DFT results

| Formula | Symmetry | Case | Theory | Computed E<sub>g</sub> [eV] |
|---|---|---|---|---|
| indium selenide chloride | Pmmn | at the lattice parameters of ScSeCl | LDA | 0.4 |